{"formula": "ScGa3N4", "sg": "P-43m", "xc": "HSE06", "theoretical Eg^dir [eV]": 3.706}
{"formula": "LaMoN3", "sg": "P2_1/m, No. 11", "case": "+2% biaxial strain in the (001) plane", "xc": "PBEsol0", "theoretical Eg^dir [eV]": 3.107}
{"formula": "lead orthogermanate", "sg": "Pnma, No. 62", "case": "on the lattice of Pb2SiO4", "xc": "HSE06", "theoretical Eg^dir [eV]": 3.983}
{"formula": "chalcopyrite silver aluminum sulfide", "sg": "I-42d, No. 122", "case": "+2% biaxial strain in the (100) plane", "measured": "unstrained AgAlS2 (chalcopyrite, I-42d): band gap = 3.13 eV", "xc": "AM05", "theoretical Eg^dir [eV]": 1.866}
{"formula": "CsK2Cu3C6", "sg": "C2/m, No. 12", "xc": "GW (G0W0 from r²SCAN)", "theoretical Eg^dir [eV]": 3.364}
{"formula": "Hf2Ag2ZnF14", "sg": "C2/m, No. 12", "case": "at 7.5 GPa", "xc": "r²SCAN50", "theoretical Eg^dir [eV]": 3.494}
{"formula": "HfGe2Si3N8", "sg": "Cc, No. 9", "xc": "DD-r²SCANH", "theoretical Eg^dir [eV]": 5.290}
{"formula": "MgAgCl3", "sg": "R-3", "xc": "r²SCAN+D4", "theoretical Eg^dir [eV]": 3.684}
{"formula": "Sn2TiS2Se4", "sg": "P-3m1, No. 164", "xc": "r²SCAN+rVV10", "theoretical Eg^dir [eV]": 0.379}
{"formula": "C5H3I2N", "sg": "Fmm2, No. 42", "case": "+0.75% uniaxial strain along [100]", "xc": "HSE06+D3", "theoretical Eg^dir [eV]": 4.538, "energy difference ΔE with respect to the unstrained lattice [meV/atom]": -0.011, "uniaxial stress (+ tensile, − compressive) [GPa]": 0.082}
{"formula": "Mg4CdZnS6", "sg": "P2/m, No. 10", "case": "at 4 GPa", "xc": "r²SCAN+D4", "theoretical Eg^dir [eV]": 2.358}
{"formula": "TlAsP2S6", "sg": "P2_1, No. 4", "xc": "M05", "theoretical Eg^dir [eV]": 3.918}
{"formula": "fcc Ar", "sg": "Fm-3m", "case": "at 4.5 GPa", "measured": "Ar (fcc, Fm-3m) at ambient pressure: band gap = 14.15 eV", "xc": "rVV10", "theoretical Eg^dir [eV]": 8.942}
{"formula": "BaGe7P12", "sg": "R-3, No. 148", "xc": "SCAN", "theoretical Eg^dir [eV]": 1.376}
{"formula": "HgGeS", "sg": "C2/m, No. 12", "case": "on the lattice of HgGeSe", "xc": "HSE06", "theoretical Eg^dir [eV]": 1.383}
{"formula": "YSc3In2N6", "sg": "Amm2", "case": "-2.4% biaxial strain in the (001) plane", "xc": "AM05", "theoretical Eg^dir [eV]": 0.769}